Calculated properties

| Compound | Symmetry | Theory | Worst-axis ρ0λ [×10⁻¹⁶ Ω m²] |
|---|---|---|---|
| Zr3Ni2RhZn3 | P-62m | r²SCAN | 16.2 |